crystal & case & functional & remark & desorption energy (E_des) of the etch product [eV] \\
\hline
fluorinated α-Al2O3(0001), with 10.2 F per nm² & reaction Al(PMe3)* + 3 F* → Al vacancy + AlF3(PMe3)(g) at a top Al atom (originally bonded to 3 F and 3 O), in a rebuilt form of the surface, 1.37 nm² cell & RPBE//r²SCAN+rVV10 & not checked against measurements; a state may be metastable; the starting site has a lower form; the surface has many rebuilt forms, and lower ones may exist & 2.51 \\
F-covered amorphous HfO2 (6.7 F atoms/nm²) & reaction HfH* + 3 F* → Hf vacancy + HfHF3(g) at a top Hf atom (originally bonded to 5 F and 1 O), 1.19 nm² supercell & rev-vdW-DF2//r²SCAN+rVV10 & not checked against measurements; one patch of a glass that a learned potential made; the surface is metastable, as it has a lower form & 3.49 \\